Computed values

YIn6GaN8 (P-42m), neutral N vacancy (next to 3 In and 1 Y), 32-atom cell, from the pure elements
functional: DFT-HSE06
remark: doubtful: it includes the strain energy of another functional's geometry
formation energy: 1.84 eV